Simulation summary

lead sulfide (110) on manganese(II) oxide (100) | r2SCAN+rVV10 with HSE06 band edges | valence band offset of PbS with respect to MnO: 0.446 eV | conduction band offset of PbS with respect to MnO: -2.12 eV
aluminum arsenide (100) on iron diphosphide (101) | r2SCAN+rVV10 with HSE06 band edges | valence band offset of AlAs with respect to FeP2: -0.0791 eV | conduction band offset of AlAs with respect to FeP2: 0.286 eV
barium hexafluorogermanate (01-12) on barium hexafluorostannate (01-12), coincidence cell 4 | r2SCAN+rVV10 with HSE06 band edges | valence band offset of BaGeF6 with respect to BaSnF6: 0.508 eV | conduction band offset of BaGeF6 with respect to BaSnF6: 1.31 eV
potassium chloride (100) on thallium(I) oxide (0001) | r2SCAN+rVV10 with HSE06 band edges | valence band offset of KCl with respect to Tl2O: -2.43 eV | conduction band offset of KCl with respect to Tl2O: 3.20 eV
cubic copper(I) iodide (100) on gold(I) bromide (001) | r2SCAN+rVV10 with HSE06 band edges | valence band offset of CuI with respect to AuBr: 1.28 eV | conduction band offset of CuI with respect to AuBr: 1.33 eV
calcium telluride (100) on barium telluride (100) | r2SCAN+rVV10 with HSE06 band edges | valence band offset of CaTe with respect to BaTe: 0.161 eV | conduction band offset of CaTe with respect to BaTe: 0.141 eV
lanthanum oxyorthosilicate (010) on barium metasilicate (001) | r2SCAN+rVV10 with HSE06 band edges | valence band offset of La2SiO5 with respect to BaSiO3: 0.356 eV | conduction band offset of La2SiO5 with respect to BaSiO3: 0.138 eV
gadolinium vanadate (100) on vanadium pentoxide (001) | r2SCAN+rVV10 with HSE06 band edges (remark: 4f levels left out) | valence band offset of GdVO4 with respect to V2O5: 1.58 eV | conduction band offset of GdVO4 with respect to V2O5: 3.21 eV
potassium magnesium fluoride (110) on scandium fluoride (110), coincidence cell 2 | r2SCAN+rVV10 with HSE06 band edges | valence band offset of KMgF3 with respect to ScF3: 0.816 eV | conduction band offset of KMgF3 with respect to ScF3: 1.82 eV
calcium fluoride (111) on barium oxide (100) | r2SCAN+rVV10 with HSE06 band edges | valence band offset of CaF2 with respect to BaO: -5.51 eV | conduction band offset of CaF2 with respect to BaO: 0.758 eV
cadmium oxide (100) on trigonal silica (10-11), coincidence cell 2 | r2SCAN+rVV10 with HSE06 band edges | valence band offset of CdO with respect to SiO2: 1.53 eV | conduction band offset of CdO with respect to SiO2: -5.45 eV
lithium antimonide (110) on Ca3PN (110) | r2SCAN+rVV10 with HSE06 band edges | valence band offset of Li3Sb with respect to Ca3PN: 0.0320 eV | conduction band offset of Li3Sb with respect to Ca3PN: -0.558 eV
sodium chloride (100) on neodymium disulfide (100), coincidence cell 3 | r2SCAN+rVV10 with HSE06 band edges (remark: 4f levels left out) | valence band offset of NaCl with respect to NdS2: -2.29 eV | conduction band offset of NaCl with respect to NdS2: 3.38 eV
F-43m ZnS(110) on P21/m TiS3(10-1) | r2SCAN+rVV10 with HSE06 band edges | valence band offset of ZnS with respect to TiS3: -0.926 eV | conduction band offset of ZnS with respect to TiS3: 1.39 eV
P41212 SiO2(101) on P-3m1 Ba5Ta4O15(0001) | r2SCAN+rVV10 with HSE06 band edges | valence band offset of SiO2 with respect to Ba5Ta4O15: -3.75 eV | conduction band offset of SiO2 with respect to Ba5Ta4O15: -0.547 eV
barium sulfide (100) on gallium(II) sulfide (0001) | r2SCAN+rVV10 with HSE06 band edges | valence band offset of BaS with respect to GaS: 1.05 eV | conduction band offset of BaS with respect to GaS: 1.84 eV
magnesium tungstate (010) on tin dioxide (100), coincidence cell 2 | r2SCAN+rVV10 with HSE06 band edges | valence band offset of MgWO4 with respect to SnO2: -0.138 eV | conduction band offset of MgWO4 with respect to SnO2: 1.82 eV
magnesium chloride (0001) on cuprous oxide (111) | r2SCAN+rVV10 with HSE06 band edges | valence band offset of MgCl2 with respect to Cu2O: -3.75 eV | conduction band offset of MgCl2 with respect to Cu2O: 1.30 eV
calcium sulfate (001) on aluminum nitride (10-10) | r2SCAN+rVV10 with HSE06 band edges | valence band offset of CaSO4 with respect to AlN: -2.33 eV | conduction band offset of CaSO4 with respect to AlN: 0.247 eV
Fm-3m MgS(100) on I-42d CuGaS2(110) | r2SCAN+rVV10 with HSE06 band edges | valence band offset of MgS with respect to CuGaS2: -1.32 eV | conduction band offset of MgS with respect to CuGaS2: 0.335 eV
aluminum tantalate (010) on rhombohedral gallium oxide (0001) | r2SCAN+rVV10 with HSE06 band edges | valence band offset of AlTaO4 with respect to Ga2O3: 0.366 eV | conduction band offset of AlTaO4 with respect to Ga2O3: 0.714 eV
calcium selenide (100) on cubic cadmium sulfide (100) | r2SCAN+rVV10 with HSE06 band edges | valence band offset of CaSe with respect to CdS: 0.320 eV | conduction band offset of CaSe with respect to CdS: 1.06 eV
strontium zinc oxide (101) on indium antimonide (100) | r2SCAN+rVV10 with HSE06 band edges | valence band offset of SrZnO2 with respect to InSb: -2.58 eV
trigonal silica (01-11) on bismuth silicon oxide (100) | r2SCAN+rVV10 with HSE06 band edges | valence band offset of SiO2 with respect to Bi12SiO20: -1.81 eV | conduction band offset of SiO2 with respect to Bi12SiO20: 2.68 eV
hexagonal cadmium sulfide (0001)B on Li2CeP2 (0001), coincidence cell 2 | r2SCAN+rVV10 with HSE06 band edges | valence band offset of CdS with respect to Li2CeP2: -0.699 eV | conduction band offset of CdS with respect to Li2CeP2: 0.0572 eV
zinc oxide (11-20) on tantalum(V) nitride (001), coincidence cell 2 | r2SCAN+rVV10 with HSE06 band edges | valence band offset of ZnO with respect to Ta3N5: -1.31 eV | conduction band offset of ZnO with respect to Ta3N5: -1.02 eV
magnesium chloride (0001) on tungsten disulfide (0001) | r2SCAN+rVV10 with HSE06 band edges | valence band offset of MgCl2 with respect to WS2: -3.54 eV | conduction band offset of MgCl2 with respect to WS2: 1.96 eV
lead metaantimonate (10-12) on zinc thiogallate (100) | r2SCAN+rVV10 with HSE06 band edges | valence band offset of PbSb2O6 with respect to ZnGa2S4: -0.461 eV | conduction band offset of PbSb2O6 with respect to ZnGa2S4: -0.819 eV
strontium sulfide (100) on ferroelectric orthorhombic zirconia (110) | r2SCAN+rVV10 with HSE06 band edges | valence band offset of SrS with respect to ZrO2: 1.39 eV | conduction band offset of SrS with respect to ZrO2: -0.699 eV
sodium chloride (100) on calcium sulfide (100), coincidence cell 2 | r2SCAN+rVV10 with HSE06 band edges | valence band offset of NaCl with respect to CaS: -2.36 eV | conduction band offset of NaCl with respect to CaS: 0.928 eV
SrMg2Bi2 (10-11) on silver chloride (110) | r2SCAN+rVV10 with HSE06 band edges | valence band offset of SrMg2Bi2 with respect to AgCl: 2.34 eV | conduction band offset of SrMg2Bi2 with respect to AgCl: 0.542 eV
sodium fluoride (100) on platinum(II) sulfide (001), coincidence cell 2 | r2SCAN+rVV10 with HSE06 band edges | valence band offset of NaF with respect to PtS: -1.99 eV | conduction band offset of NaF with respect to PtS: 5.28 eV